Calculated properties

GaS2Tl, sheet, in-plane ε_xx = ε_yy = +1% by PBEsol (remark: without LO-TO splitting) → maximum zone-center phonon frequency (no LO-TO splitting) 304 1/cm